First-principles data

We ran r2SCAN on zinc-blende-type AlN alloyed with Li and P at cation fractions of 8.33% and 8.33%, respectively (stress-free, one quasi-random Al40Li4P4N48 cell) (remark: not checked against measurements) and found that its energy relative to the wurtzite phase is -36.8 meV per formula unit.
We ran r2SCAN+rVV10 on AlN in the NaCl (B1) structure containing 16.7% beryllium and 16.7% silicon on the metal sites (stress-free, one quasi-random Al32Be8Si8N48 cell) (remark: this method missed its lab check) and found that its energy relative to the wurtzite phase is 464.7 meV per formula unit.
When zinc-blende-type ZnO alloyed with Li and Sc at cation fractions of 8.33% and 8.33%, respectively (stress-free, one quasi-random Zn40Li4Sc4O48 cell) is calculated with r2SCAN (remark: not checked against measurements), the energy relative to the wurtzite phase is 12.9 meV per formula unit.
When rock salt ZnO with Mn on 16.7% of the cation sites (stress-free, one quasi-random Zn40Mn8O48 cell) is calculated with HSE06 on r2SCAN+rVV10 geometries (remark: the same calculation in r2SCAN+rVV10 missed its lab check; a structure has almost no gap, so the k-mesh may be too coarse), the energy relative to the wurtzite phase is 222.3 meV per formula unit.
We ran HSE06 on r2SCAN+rVV10 geometries on zinc blende GaN with Mg on 4.17% of the cation sites and Ta on 2.08% of the cation sites (stress-free, one quasi-random Ga45Mg2TaN48 cell) (remark: not checked against measurements) and found that its energy relative to the wurtzite phase is 30.9 meV per formula unit.
When Y-alloyed layered hexagonal AlN (buckling fixed at zero) with an overall Y cation fraction of 25% and doped and undoped layers alternating along the c axis (stress-free, Al36Y12N48 cell) is calculated with LDA (remark: not checked against measurements), the energy relative to the wurtzite phase is 163.6 meV per formula unit.
When AlN:Be,Ge (8.33 and 8.33 cat%, respectively), layered hexagonal structure with the layers fixed flat (stress-free, one quasi-random Al40Be4Ge4N48 cell) is calculated with LDA (remark: not checked against measurements), the energy relative to the wurtzite phase is 224.6 meV per formula unit.
When AlN in the NaCl (B1) structure containing 12.5% gallium and 12.5% yttrium on the metal sites (stress-free, one quasi-random Al36Ga6Y6N48 cell) is calculated with r2SCAN (remark: the same calculation in r2SCAN+rVV10 missed its lab check), the energy relative to the wurtzite phase is 434.3 meV per formula unit.
When vacancy-compensated Al-doped zinc-blende Zn0.67Mg0.33O (Al on 4.17% and vacancies on 2.08% of cation sites) (stress-free, one quasi-random Zn29Mg16Al2O48 cell) is calculated with r2SCAN (remark: not checked against measurements), the energy relative to the wurtzite phase is 35.7 meV per formula unit.
When rock salt ZnO with Mn on 33.3% of the cation sites (stress-free, one quasi-random Zn32Mn16O48 cell) is calculated with r2SCAN (remark: the same calculation in r2SCAN+rVV10 missed its lab check; an electronic state is unsure; a structure has almost no gap, so the k-mesh may be too coarse), the energy relative to the wurtzite phase is 132.9 meV per formula unit.
We ran r2SCAN on GaN:Zn,Ge (16.7 and 16.7 cat%, respectively), layered hexagonal structure with the layers fixed flat (stress-free, one quasi-random Ga32Zn8Ge8N48 cell) (remark: not checked against measurements) and found that its energy relative to the wurtzite phase is 466.4 meV per formula unit.
We ran PBEsol on rock salt AlN with Be on 16.7% of the cation sites and Ti on 16.7% of the cation sites (stress-free, one quasi-random Al32Be8Ti8N48 cell) (remark: the same calculation in r2SCAN+rVV10 missed its lab check) and found that its energy relative to the wurtzite phase is 141.3 meV per formula unit.
We ran HSE06 on r2SCAN+rVV10 geometries on rock salt ZnO with Li on 4.17% of the cation sites and Y on 4.17% of the cation sites (stress-free, one quasi-random Zn44Li2Y2O48 cell) (remark: the same calculation in r2SCAN+rVV10 missed its lab check) and found that its energy relative to the wurtzite phase is 216.8 meV per formula unit.
When beryllium-doped Zn0.67Mg0.33O, hexagonal BN-like polymorph with planarity enforced, 4.17% cation-site doping (stress-free, one quasi-random Zn30Mg16Be2O48 cell) is calculated with PBEsol (remark: not checked against measurements), the energy relative to the wurtzite phase is 69.2 meV per formula unit.
We ran LDA on layered hexagonal (held flat) AlN with Mg on 12.5% of the cation sites and Zr on 12.5% of the cation sites, with the dopants confined to every second basal plane (stress-free, Al36Mg6Zr6N48 cell) (remark: not checked against measurements) and found that its energy relative to the wurtzite phase is 113.3 meV per formula unit.
We ran PBEsol on zinc blende ZnO doped with 8.33% Mn on the cation sites (stress-free, one quasi-random Zn44Mn4O48 cell) (remark: not checked against measurements; a structure has almost no gap, so the k-mesh may be too coarse) and found that its energy relative to the wurtzite phase is 10.6 meV per formula unit.